Computed values

At the r2SCAN meta-GGA level, Ga2PSb(11-20) [No. 156] (8.1 Å film) shows a mean distance to the nearest neighbour of 2.405 Å, a distance between the film's outermost nuclei of 7.154 Å and a shortest distance between two atoms of 2.302 Å.

At the PBE+D3(BJ) level, a 2D sheet of SnTiSSe3 [No. 6] (2 layers) shows a mean distance to the nearest neighbour of 2.539 Å, a height between the outermost atoms of 9.142 Å and a mean spacing of the layers of 5.974 Å.

At the GGA-PBEsol level, a (111) thin film of Al3Ce (about 10 Å thick, with Y for the outermost Ce) shows a mean distance to the nearest neighbour of 2.910 Å, a height between the outermost atoms of 7.356 Å and a distance from a replaced site to the nearest atom of the rest of the film of 3.014 Å.

At the r2SCAN meta-GGA level, AgTh2(101) [No. 140] (6.8 Å film) shows a mean distance to the nearest neighbour of 3.094 Å, a distance between the film's outermost nuclei of 5.088 Å and a shortest distance between two atoms of 3.013 Å.

At the GGA-PBEsol level, the (11-20) surface of Pb3S2Se [P-3m1] (4.2 Å film) shows a mean distance to the nearest neighbour of 2.711 Å, a distance between the film's outermost nuclei of 2.095 Å and a shortest distance between two atoms of 2.689 Å.

At the GGA-PBEsol level, the (010) surface of TiCoSi [Pnma] (3.7 Å film) shows a mean distance to the nearest neighbour of 2.333 Å, a distance between the film's outermost nuclei of 2.051 Å and a shortest distance between two atoms of 2.318 Å.

At the r2SCAN meta-GGA level, PdAsSe(110) [No. 198] (4.3 Å film) shows a mean distance to the nearest neighbour of 2.404 Å, a distance between the film's outermost nuclei of 3.618 Å and a shortest distance between two atoms of 2.342 Å.

At the GGA-PBE level, the (111) surface of L12 MnNi3 [Pm-3m] (6.2 Å film) shows a mean distance to the nearest neighbour of 2.494 Å, a distance between the film's outermost nuclei of 4.224 Å and a shortest distance between two atoms of 2.488 Å.

At the r²SCAN+D3(BJ) level, a 2D sheet of AgP2SbSe6 [No. 5] (2 layers) shows a mean distance to the nearest neighbour of 2.315 Å, a height between the outermost atoms of 10.39 Å and a mean spacing of the layers of 6.787 Å.

At the r2SCAN meta-GGA level, WC-type MoN(11-20) [No. 187] (4.3 Å film) shows a mean distance to the nearest neighbour of 2.088 Å, a distance between the film's outermost nuclei of 2.707 Å and a shortest distance between two atoms of 2.061 Å.

According to GGA-PBEsol, a (11-20) thin film of Cd2Th (about 8 Å thick, with La for the outermost Th) has a mean distance to the nearest neighbour of 3.026 Å, a height between the outermost atoms of 5.159 Å and a distance from a replaced site to the nearest atom of the rest of the film of 3.312 Å.

At the GGA-PBE level, Bi2Sb2Te5Se(010) [No. 8] (6.4 Å film) shows a mean distance to the nearest neighbour of 2.829 Å, a distance between the film's outermost nuclei of 4.526 Å and a shortest distance between two atoms of 2.627 Å.

At the GGA-PBEsol level, MoWN2(100) [No. 25] (7.1 Å film) shows a mean distance to the nearest neighbour of 2.110 Å, a distance between the film's outermost nuclei of 5.560 Å and a shortest distance between two atoms of 2.054 Å.

At the GGA-PBE level, CoIr(10-10) [No. 194] (9.2 Å film) (remark: not the ground state) shows a mean distance to the nearest neighbour of 2.556 Å, a distance between the film's outermost nuclei of 8.056 Å and a shortest distance between two atoms of 2.491 Å.

According to GGA-PBEsol, the (11-20) surface of CuPt-ordered InGaSb2 [R3m] (11.2 Å film) has a mean distance to the nearest neighbour of 2.683 Å, a distance between the film's outermost nuclei of 9.755 Å and a shortest distance between two atoms of 2.631 Å.

At the GGA-PBE level, the (001) surface of C54 TiSi2 [Fddd] (10.7 Å film) shows a mean distance to the nearest neighbour of 2.527 Å, a distance between the film's outermost nuclei of 8.578 Å and a shortest distance between two atoms of 2.501 Å.

At the r2SCAN meta-GGA level, Al2CuMg(001) [No. 63] (3.5 Å film) shows a mean distance to the nearest neighbour of 2.511 Å, a distance between the film's outermost nuclei of 2.590 Å and a shortest distance between two atoms of 2.476 Å.

According to GGA-PBEsol, a (001) thin film of Sn (about 9 Å thick, with Bi for the outermost Sn) has a mean distance to the nearest neighbour of 2.996 Å, a height between the outermost atoms of 7.895 Å and a distance from a replaced site to the nearest atom of the rest of the film of 3.042 Å.

At the GGA-PBEsol level, SrSiN2(010) [No. 14] (3.6 Å film) shows a mean distance to the nearest neighbour of 1.844 Å, a distance between the film's outermost nuclei of 2.243 Å and a shortest distance between two atoms of 1.638 Å.

According to GGA-PBEsol, the (11-20) surface of layered LiCoO2 [R-3m] (4.2 Å film) has a mean distance to the nearest neighbour of 1.868 Å, a distance between the film's outermost nuclei of 2.803 Å and a shortest distance between two atoms of 1.793 Å.

According to GGA-PBEsol, Ni2CoSi6(001) [No. 71] (22.6 Å film) has a mean distance to the nearest neighbour of 2.297 Å, a distance between the film's outermost nuclei of 20.81 Å and a shortest distance between two atoms of 2.245 Å.

At the GGA-PBE level, γ-PbCsI3(010) (4.9 Å film) shows a mean distance to the nearest neighbour of 3.191 Å, a distance between the film's outermost nuclei of 5.324 Å and a shortest distance between two atoms of 2.987 Å.

According to GGA-PBE, Al3P2As(100) [No. 31] (7.9 Å film) has a mean distance to the nearest neighbour of 2.367 Å, a distance between the film's outermost nuclei of 6.582 Å and a shortest distance between two atoms of 2.337 Å.

At the rev-vdW-DF2 level, a 2D sheet of NbSeTe [No. 186] (2 layers) shows a mean distance to the nearest neighbour of 2.673 Å, a height between the outermost atoms of 10.25 Å and a mean spacing of the layers of 6.730 Å.

At the GGA-PBEsol level, GaBNSb(11-20) [No. 160] (7.0 Å film) shows a mean distance to the nearest neighbour of 1.781 Å, a distance between the film's outermost nuclei of 6.147 Å and a shortest distance between two atoms of 1.408 Å.

According to GGA-PBEsol, a (100) slab of stishovite (SiO2) (10.5 Å film) has a mean distance to the nearest neighbour of 1.749 Å, a distance between the film's outermost nuclei of 10.24 Å and a shortest distance between two atoms of 1.701 Å.

At the GGA-PBE level, NbTaP2(010) [No. 8] (5.0 Å film) shows a mean distance to the nearest neighbour of 2.457 Å, a distance between the film's outermost nuclei of 3.392 Å and a shortest distance between two atoms of 2.381 Å.

At the GGA-PBEsol level, the (11-20) surface of Zr2CSn MAX phase [P63/mmc] (8.4 Å film) shows a mean distance to the nearest neighbour of 2.410 Å, a distance between the film's outermost nuclei of 6.680 Å and a shortest distance between two atoms of 2.168 Å.

At the GGA-PBE level, a (11-20) slab of stumpflite (PtSb) (6.3 Å film) shows a mean distance to the nearest neighbour of 2.688 Å, a distance between the film's outermost nuclei of 4.263 Å and a shortest distance between two atoms of 2.646 Å.

At the GGA-PBE level, the (11-20) surface of TlBiS2 [R-3m] (6.2 Å film) shows a mean distance to the nearest neighbour of 2.877 Å, a distance between the film's outermost nuclei of 4.304 Å and a shortest distance between two atoms of 2.742 Å.

At the GGA-PBEsol level, the (11-20) surface of NiGe [R-3m] (5.6 Å film) shows a mean distance to the nearest neighbour of 2.362 Å, a distance between the film's outermost nuclei of 4.225 Å and a shortest distance between two atoms of 2.299 Å.

According to GGA-PBEsol, RuAsN(100) [No. 31] (5.7 Å film) has a mean distance to the nearest neighbour of 1.914 Å, a distance between the film's outermost nuclei of 5.264 Å and a shortest distance between two atoms of 1.823 Å.